{"compound": "Zn/Si co-substituted wurtzite AlN with cation-site fractions of 16.7% Zn and 16.7% Si", "system": "film orientation (0001), 0% biaxial strain, Al₃₂Zn₈Si₈N₄₈ simulation cell, one quasi-random structure", "method": "r²SCAN+rVV10", "volume per cation site [Å³]": 20.77, "c/a ratio": 1.613, "mean internal parameter u": 0.3792, "mean in-plane stress (positive if tensile) [GPa]": 0.0}
{"compound": "zinc-blende GaP", "space_group": "F4̄3m", "system": "Va_Ga–Va_P pair, charge +2, spin 1, about Cs symmetry, nucleus: Ga with 4 P at 2.35 to 2.37 Å, 4.43 Å from the atom with the most spin, mean of 2 alike", "method": "HSE06", "net spin on the atom (in its Voronoi cell) [electrons]": 0.004, "net s spin on the atom (in its PAW sphere) [electrons]": -0.003, "net p spin on the atom (in its PAW sphere) [electrons]": -0.002, "net d spin on the atom (in its PAW sphere) [electrons]": 0.007}
{"compound": "S at the coincidence interface of Rh(111) with Ti-terminated TiN(111)", "system": "substituting on the most compressed Rh site, one solute atom per 1.00 nm², matched at 16:13 surface cells, rotated by 13.9°, TiN strained by -0.4% and -0.4%", "method": "r2SCAN", "remark": "not checked against measurements; an idealized interface, with no sites tried inside the TiN", "segregation energy from a substitutional site in bulk Rh (negative if bound) [eV]": -0.30}
{"compound": "tetragonal (P42/nmc) ZrO2 with Sr on 3.12% of the cation sites and compensating vacancies on 1.56% of the O sites", "system": "clamped to the polar phase's (111) plane at +2% biaxial strain, in its own lowest orientation, one quasi-random Zr31SrO63 cell", "method": "LDA", "remark": "not checked against measurements; the tetragonal cell is distorted, and is tetragonal only on average", "shortest edge of the pseudocubic cell [Å]": 5.086, "middle edge of the pseudocubic cell [Å]": 5.092, "longest edge of the pseudocubic cell [Å]": 5.155}
{"compound": "InMe3 adsorbed on TiN(111), with a full layer of O in the places of the next N", "system": "associative (non-dissociative) adsorption at 1.08 nm⁻²", "method": "r²SCAN+rVV10", "remark": "an idealized termination; at best metastable, as a reacted form is lower in r2SCAN+rVV10", "deformation energy of the surface [eV]": 0.03, "deformation energy of the adsorbate [eV]": 0.06, "interaction energy of the deformed adsorbate and surface [eV]": -0.76, "nonlocal dispersion term of the adsorption energy [eV]": -0.43}
{"compound": "aqueous conversion of [Hg(SO4)(H2O)5] (octahedral, singlet, ligand bound by 1 sulfuryl O) to [Hg(SO4)(H2O)4] (trigonal bipyramidal, singlet, ligand bound by 1 sulfuryl O)", "system": "balanced by liquid water; ligand, in any protonation state: sulfate", "method": "r²SCAN-D4/SMD//B3LYP-D4 with no outer waters", "remark": "not checked against measurements", "standard Gibbs energy change at 25 °C [kJ/mol]": 4.6}
{"compound": "aqueous conversion of [Fe(C2H6NO)(H2O)4]²⁺ (octahedral, sextet, ligand bound by 1 alcohol O and 1 amine N) to [Fe(C2H7NO)(OH)(H2O)4]²⁺ (octahedral, sextet, ligand bound by 1 alcohol O, protonated at amine N)", "system": "balanced by liquid water; ligand, in any protonation state: ethanolamine", "method": "ωB97M-V/SMD//B3LYP-D4 with 12 explicit outer waters and a learned potential's vibrations", "remark": "not checked against measurements; unsure by about 10 kJ/mol", "standard Gibbs energy change at 25 °C [kJ/mol]": 4.0}
{"compound": "HF adsorbed on Rh(111)", "method": "detailed balance with unit sticking on optB88-vdW//rev-vdW-DF2", "remark": "the same calculation in rev-vdW-DF2 missed its lab check on binding energies", "log10 of the desorption rate constant in s⁻¹ (200 °C)": 11.4, "log10 of the desorption rate constant in s⁻¹ (300 °C)": 11.6, "log10 of the desorption rate constant in s⁻¹ (400 °C)": 11.8}
{"compound": "Ta5Ge3", "space_group": "I4/mcm", "system": "r2SCAN structure", "method": "HSE06 + Boltzmann transport with a constant mean free path", "remark": "the same calculation in r2SCAN missed its lab check; the mean Hall coefficient's sign depends on the scattering that is assumed", "apparent carrier density from the size of the mean Hall coefficient at 295 K [×10²² cm⁻³]": 0.425, "Hall mobility at 295 K per nm of mean free path [cm²/(V s)]": 4.85}
{"compound": "Ge-O bond-breaking step for Ge (cluster model GeH(GeH₃)₂-OH) reacting with HCl in water", "system": "3 extra explicit H2O, [preassociated etchant] = 1 M, associative mechanism", "method": "PBE0-D3(BJ)/SMD//B3LYP-D4", "remark": "this method missed its lab check; no saddle was found, so a constrained structure stands in for it", "Gibbs energy of the second transition state relative to the separated reactants (Ge-O breaks, 25 °C) [kJ/mol]": -3.6}
{"compound": "Mg-substituted polar orthorhombic ZrO₂ with Mg on 3.12% of cation sites and 1.56% of the O sites vacant to compensate it", "system": "lattice-matched to the polar phase's (111) plane under +2% biaxial strain, own minimum-energy orientation, cation disorder from a single Zr₃₁MgO₆₃ SQS", "method": "HSE06 on r²SCAN+rVV10 geometries", "remark": "not checked against measurements", "energy relative to the polar Pca21 film [meV per formula unit]": 0.0}
{"compound": "vacancy of S beside a vacancy of S in free-standing monolayer PdS2 (pentagonal)", "method": "HSE06", "remark": "such sites, shapes and spins missed their lab check", "net spin moment (charge +1) [μB]": 1, "net spin moment (charge 0) [μB]": 0.0, "net spin moment (charge -1) [μB]": 1}